Calculated properties

PBE0-D3(BJ)//ωB97X-D3(BJ) run on gas-phase ion-pair formation e⁻ + InPhCl2 → InPhCl⁺ + Cl⁻ + e⁻ (remark: not checked against measurements) finished: thermochemical threshold E_th(0 K) = 7.14 eV
r²SCAN-D4//ωB97X-D3(BJ) run on the gas-phase dissociative electron attachment e⁻ + CF2 → CF + F⁻ (remark: not checked against measurements) finished: thermochemical threshold E_th(0 K) = 1.99 eV
ωB97M-V//ωB97X-D3(BJ) run on gas-phase dissociative electron attachment e⁻ + Zr(OtBu)2 → Zr(OtBu)⁻ + OtBu (remark: not checked against measurements; spin-contaminated) finished: thermochemical threshold E_th(0 K) = 4.67 eV
r²SCAN-D4//ωB97X-D3(BJ) run on the gas-phase dissociative ionization e⁻ + SnH3(OMe) → SnH3 + OCH3⁺ (rearranged) + 2 e⁻ (remark: not checked against measurements) finished: thermochemical threshold E_th(0 K) = 10.46 eV
PBE0-D3(BJ)//ωB97X-D3(BJ) run on the gas-phase dissociative ionization e⁻ + Nb(NH2)4 → Nb(NH2)3⁺ + NH2 + 2 e⁻ (remark: not checked against measurements) finished: thermochemical threshold E_th(0 K) = 9.60 eV
r²SCAN-D4//ωB97X-D3(BJ) run on gas-phase dissociative electron attachment e⁻ + Pt(CO)2(NCMe) → Pt(CO)(NCMe)⁻ + CO, NCMe: acetonitrile (remark: not checked against measurements) finished: thermochemical threshold E_th(0 K) = 0.20 eV
CCSD(T)//ωB97X-D3(BJ) run on gas-phase EI fragmentation SiCl₂BrI + e⁻ → [SiCl₂Br]⁺ + I + 2e⁻ (remark: not checked against measurements) finished: thermochemical threshold E_th(0 K) = 10.75 eV
CCSD(T)//ωB97X-D3(BJ) run on gas-phase ion-pair formation e⁻ + OiPr → MeCHO⁺ + CH3⁻ + e⁻, parent molecule: isopropoxyl radical (remark: not checked against measurements) finished: thermochemical threshold E_th(0 K) = 10.35 eV
r²SCAN-D4//ωB97X-D3(BJ) run on the gas-phase dissociative electron attachment e⁻ + RuO2I → RuO2 + I⁻ (remark: not checked against measurements) finished: thermochemical threshold E_th(0 K) = -0.16 eV
CCSD(T)//ωB97X-D3(BJ) run on Cl⁻ production by DEA to gas-phase ZnCl₂(CO) with ZnCl(CO) as the neutral fragment (remark: not checked against measurements; a ligand is only loosely held, with no true bond) finished: thermochemical threshold E_th(0 K) = 1.05 eV
PBE0-D3(BJ)//ωB97X-D3(BJ) run on gas-phase dissociative electron attachment e⁻ + TiCl(OMe)3 → Ti(OMe)3 + Cl⁻ (remark: not checked against measurements) finished: thermochemical threshold E_th(0 K) = 0.73 eV
r²SCAN-D4//ωB97X-D3(BJ) run on the gas-phase dissociative ionization e⁻ + Nb(NtBu)(NEt2) → Nb(NtBu) + NEt2⁺ (rearranged) + 2 e⁻ (remark: not checked against measurements; a ground state's spin is unsure) finished: thermochemical threshold E_th(0 K) = 8.42 eV
r²SCAN-D4//ωB97X-D3(BJ) run on gas-phase dissociative ionization e⁻ + TaMeCl3 → TaMeCl2 + Cl⁺ + 2 e⁻ (remark: not checked against measurements; a ground state's spin is unsure) finished: thermochemical threshold E_th(0 K) = 17.74 eV
ωB97M-V//ωB97X-D3(BJ) run on the gas-phase ion-pair formation e⁻ + V(OMe) → V⁺ + OCH3⁻ + e⁻ (remark: not checked against measurements) finished: thermochemical threshold E_th(0 K) = 8.87 eV
PBE0-D3(BJ)//ωB97X-D3(BJ) run on the gas-phase dissociative ionization e⁻ + Ga(SMe)3 → Ga(SMe)2⁺ + SMe + 2 e⁻ (remark: not checked against measurements) finished: thermochemical threshold E_th(0 K) = 9.99 eV
PBE0-D3(BJ)//ωB97X-D3(BJ) run on gas-phase dissociative electron attachment e⁻ + GaHMe2 → GaHMe⁻ + CH3 (remark: not checked against measurements) finished: thermochemical threshold E_th(0 K) = 2.18 eV
ωB97M-V//ωB97X-D3(BJ) run on gas-phase dissociative electron attachment e⁻ + Ge(OH)(hfac) → Ge(hfac) + OH⁻, hfac: hexafluoroacetylacetonato (remark: not checked against measurements) finished: thermochemical threshold E_th(0 K) = 2.10 eV
B2GP-PLYP-D3(BJ)//ωB97X-D3(BJ) run on the gas-phase dissociative electron attachment e⁻ + CoCl2Br → CoClBr + Cl⁻ (remark: not checked against measurements) finished: thermochemical threshold E_th(0 K) = -1.79 eV
r²SCAN-D4//ωB97X-D3(BJ) run on Cl⁻ production by DEA to gas-phase SiCl₃(OAc) with SiCl₂(OAc) as the neutral fragment (remark: not checked against measurements) finished: thermochemical threshold E_th(0 K) = 1.05 eV
B2GP-PLYP-D3(BJ)//ωB97X-D3(BJ) run on gas-phase dissociative ionization e⁻ + HfCp2Me → HfCpMe + Cp⁺ + 2 e⁻ (remark: not checked against measurements) finished: thermochemical threshold E_th(0 K) = 13.09 eV
ωB97M-V//ωB97X-D3(BJ) run on gas-phase ZrF(OH)⁺ production via e⁻ + ZrF(OH)₂ → ZrF(OH)⁺ + OH + 2e⁻ (remark: not checked against measurements) finished: thermochemical threshold E_th(0 K) = 12.33 eV
PBE0-D3(BJ)//ωB97X-D3(BJ) run on the gas-phase dissociative ionization e⁻ + SiEt(NMe2)2 → Si(NMe2)2 + C2H5⁺ + 2 e⁻ (remark: not checked against measurements) finished: thermochemical threshold E_th(0 K) = 9.83 eV
ωB97M-V//ωB97X-D3(BJ) run on electron-induced dipolar dissociation of gaseous Nb(O)H₃ into H⁻ and rearranged Nb(O)H₂⁺ (remark: not checked against measurements; a ground state's spin is unsure) finished: thermochemical threshold E_th(0 K) = 9.98 eV
PBE0-D3(BJ)//ωB97X-D3(BJ) run on gas-phase negative ion formation via e⁻ + IrCl₃ → IrCl₂⁻ + Cl (remark: not checked against measurements) finished: thermochemical threshold E_th(0 K) = -0.37 eV
B2GP-PLYP-D3(BJ)//ωB97X-D3(BJ) run on the gas-phase ion-pair formation e⁻ + PCl2(NCO) → PCl(NCO)⁺ + Cl⁻ + e⁻ (remark: not checked against measurements) finished: thermochemical threshold E_th(0 K) = 7.87 eV
PBE0-D3(BJ)//ωB97X-D3(BJ) run on reaction CHCl₂I(g) + e⁻ → CHClI⁺(g) + Cl⁻(g) + e⁻ (remark: not checked against measurements) finished: thermochemical threshold E_th(0 K) = 7.59 eV
PBE0-D3(BJ)//ωB97X-D3(BJ) run on gas-phase dissociative ionization e⁻ + SnMe3(NH2) → SnMe2(NH2) + CH3⁺ + 2 e⁻ (remark: not checked against measurements) finished: thermochemical threshold E_th(0 K) = 12.75 eV
B2GP-PLYP-D3(BJ)//ωB97X-D3(BJ) run on the gas-phase dissociative electron attachment e⁻ + InMe(NEtMe) → InMe + NEtMe⁻ (remark: not checked against measurements) finished: thermochemical threshold E_th(0 K) = 0.50 eV
B2GP-PLYP-D3(BJ)//ωB97X-D3(BJ) run on the gas-phase dissociative ionization e⁻ + BCl(NH3) → B(NH3)⁺ + Cl + 2 e⁻ (remark: not checked against measurements) finished: thermochemical threshold E_th(0 K) = 10.75 eV
ωB97M-V//ωB97X-D3(BJ) run on gas-phase dissociative ionization e⁻ + TiCl(NMe2) → TiCl⁺ + NMe2 + 2 e⁻ (remark: not checked against measurements; unsure, as CCSD(T) disagrees) finished: thermochemical threshold E_th(0 K) = 10.41 eV
CCSD(T)//ωB97X-D3(BJ) run on the gas-phase dissociative electron attachment e⁻ + Rh(NH2)3 → Rh(NH2)2 + NH2⁻ (remark: not checked against measurements) finished: thermochemical threshold E_th(0 K) = 2.26 eV
CCSD(T)//ωB97X-D3(BJ) run on gas-phase dissociative ionization e⁻ + Co(acac) → Co + acac⁺ (rearranged) + 2 e⁻, acac: acetylacetonato (remark: not checked against measurements) finished: thermochemical threshold E_th(0 K) = 12.46 eV